With rev-vdW-DF2, we obtain for a neutral Se vacancy (next to 3 Ti) in WTiSe4 in P-6m2 (24-atom cell) an average nearest-neighbor outward relaxation at the defect site of 0.274 Å and a max. displacement of host atoms of 0.715 Å.

Calculations on neutral Sn_{Ge} in Ge3 N8 Sn3 in R-3m (28 atoms per supercell) with PBEsol yield an average nearest-neighbor outward relaxation at the defect site of 0.099 Å and a max. displacement of host atoms of 0.114 Å.

Calculations on neutral V_{Zr} in Hf1 O4 Zr1 in P-421m (24 atoms per supercell) with PBEsol yield an average nearest-neighbor outward relaxation at the defect site of 0.373 Å and a max. displacement of host atoms of 0.901 Å.

With PBEsol, we obtain for neutral V_{Ge} (site 1 of 2) in 4H-Ge (32 atoms per supercell) an average nearest-neighbor outward relaxation at the defect site of -0.316 Å and a max. displacement of host atoms of 0.488 Å.